r2SCAN+rVV10 run on CaPb2MgTe2O12 (Cmm2) finished: shear modulus = 63 GPa, Young's modulus = 166 GPa